At the RPBE level, Cl occupying Co sites at the coincidence-lattice interface of CoAl(110) against Si-terminated SiC(111) of the 3C polytype (Γ = 1/0.90 atoms/nm², 8:11 interface supercell, twisted by 12.4°, SiC lattice strained 3.1% and -3.3%) (remark: not checked against measurements; an idealized interface, with no sites tried inside the SiC; the host has moments that may be an artifact; the interface was relaxed in a higher electronic state; the solute relaxes over 1 Å off that site) shows a segregation energy from a substitutional site in bulk CoAl (negative if bound) (most stable site) of -3.16 eV.